monoclinic Li3HTeO4 (space group P2_1/m, No. 11), neutral antisite lithium on the tellurium sublattice, 36-atom cell, from the pure elements by r²SCAN+D3(BJ) → formation enthalpy 5.06 eV